Computed values

Task: estimate the r²SCAN+rVV10 result for Al$_{0.75}$Sc$_{0.25}$N (wurtzite), Y content 4.17% of cation sites (stress-free, one quasi-random Al34Sc12Y2N48 cell).
Answer: average volume per cation 22.97 Å^3, lattice constant ratio (c/a) 1.546 and average internal parameter u 0.3923

Q: What does r²SCAN+rVV10 give for planar-constrained hexagonal h-AlN with 16.7% of the cations replaced by Sc (clamped to the wurtzite phase's (0001) plane at +1% biaxial strain, one quasi-random Al40Sc8N48 cell)?
A: The average volume per cation is 19.64 Å^3, the lattice constant ratio (c/a) is 1.369 and the mean in-plane stress (tensile positive) is -23.7 GPa.

Task: estimate the r²SCAN+rVV10 result for antipolar Pbca HfO$_{2}$ with cation-site fractions of 12.5% Ta and 3.12% compensating vacancies (stress-free, one quasi-random Hf27Ta4O64 cell).
Answer: average volume per cation 32.56 Å^3

Task: estimate the r²SCAN+rVV10 result for Al$_{0.83}$Sc$_{0.17}$N (wurtzite), Lu content 12.5% of cation sites (stress-free, one quasi-random Al34Sc8Lu6N48 cell, lowest unconstrained path found for polarization reversal in 48 formula units).
Answer: volume per cation at the transition state 23.51 Å^3, c/a ratio at the saddle point 1.542 and theoretical band-gap energy (at the transition state) 3.28 eV

Task: estimate the r²SCAN+rVV10 result for P42/nmc tetragonal HfO$_{2}$ containing 6.25% carbon on the metal sites (stress-free, one quasi-random Hf30C2O64 cell) (remark: the tetragonal cell is distorted, and is tetragonal only on average).
Answer: average volume per cation 33.19 Å^3

Q: What does r²SCAN+rVV10 give for a Pbcn-phase HfO$_{2}$ supercell with substitutional doping of 3.12 Al per 100 cations and 1.56 F per 100 anions (stress-free, one quasi-random Hf31AlO63F cell)?
A: The average volume per cation is 36.16 Å^3.

Q: What does r²SCAN+rVV10 give for Ga$_{0.75}$Sc$_{0.25}$N (wurtzite), In content 4.17% of cation sites (stress-free, one quasi-random Ga34Sc12In2N48 cell, lowest unconstrained path found for polarization reversal in 48 formula units)?
A: The volume per cation at the transition state is 24.76 Å^3, the c/a ratio at the saddle point is 1.592 and the theoretical band-gap energy (at the transition state) is 2.31 eV.

Q: What does r²SCAN+rVV10 give for planar-constrained hexagonal h-GaN with 16.7% of the cations replaced by B (clamped to the wurtzite phase's (0001) plane at +1% biaxial strain, one quasi-random Ga40B8N48 cell)?
A: The average volume per cation is 21.77 Å^3, the lattice constant ratio (c/a) is 1.686 and the mean in-plane stress (tensile positive) is -3.1 GPa.

Q: What does r²SCAN+rVV10 give for cation-codoped polar orthorhombic HfO$_{2}$ containing Ga (12.5% of cation sites) and Ta (12.5% of cation sites) (stress-free, one quasi-random Hf24Ga4Ta4O64 cell, lowest unconstrained path found for polarization reversal in 32 formula units) (remark: the saddle is unconfirmed)?
A: The volume per cation at the transition state is 32.98 Å^3 and the theoretical band-gap energy (at the transition state) is 4.35 eV.

Task: estimate the r²SCAN+rVV10 result for Gd,Ga-codoped polar orthorhombic (Pca2_1) ZrO$_{2}$ with Gd on 3.12% and Ga on 3.12% of the cation sites and compensating vacancies on 1.56% of the O sites (stress-free, one quasi-random Zr30GdGaO63 cell, lowest unconstrained path found for polarization reversal in 32 formula units) (remark: 4f levels left out).
Answer: volume per cation at the transition state 34.01 Å^3 and theoretical band-gap energy (at the transition state) 4.22 eV

Q: What does r²SCAN+rVV10 give for AlN (wurtzite), La content 33.3% of cation sites ((0001) film at -1% biaxial strain, one quasi-random Al32La16N48 cell)?
A: The average volume per cation is 26.37 Å^3, the lattice constant ratio (c/a) is 1.629, the average internal parameter u is 0.3793 and the mean in-plane stress (tensile positive) is -2.4 GPa.

Task: estimate the r²SCAN+rVV10 result for GaN (wurtzite), Gd content 8.33% of cation sites ((0001) film at +1% biaxial strain, one quasi-random Ga44Gd4N48 cell).
Answer: average volume per cation 23.97 Å^3, lattice constant ratio (c/a) 1.587, average internal parameter u 0.3821 and mean in-plane stress (tensile positive) 3.7 GPa

Task: estimate the r²SCAN+rVV10 result for cubic zinc-blende AlN with 25% of the cations substituted by Lu (stress-free, one quasi-random Al36Lu12N48 cell).
Answer: average volume per cation 23.48 Å^3

Task: estimate the r²SCAN+rVV10 result for Si-substituted tetragonal HfO$_{2}$ (P42/nmc) with a dopant cation fraction of 12.5% and dopant clustering on neighboring sites (stress-free, Hf28Si4O64 cell) (remark: the tetragonal cell is distorted, and is tetragonal only on average).
Answer: average volume per cation 32.52 Å^3

Q: What does r²SCAN+rVV10 give for Ba-substituted polar orthorhombic HfO$_{2}$ with Ba on 3.12% of cation sites and 1.56% of the O sites vacant to compensate it ((111) film at -2% biaxial strain, one quasi-random Hf31BaO63 cell, lowest unconstrained path found for polarization reversal in 32 formula units)?
A: The volume per cation at the transition state is 32.93 Å^3 and the theoretical band-gap energy (at the transition state) is 4.51 eV.

Task: estimate the r²SCAN+rVV10 result for Pb-substituted polar orthorhombic Hf$_{0.5}$Zr$_{0.5}$O$_{2}$ with Pb on 9.38% of cation sites and 4.69% of the O sites vacant to compensate it (stress-free, one quasi-random Zr15Hf14Pb3O61 cell, uniform polarization reversal with the polar and spacer layers swapping roles).
Answer: volume per cation at the transition state 34.39 Å^3 and theoretical band-gap energy (at the transition state) 3.35 eV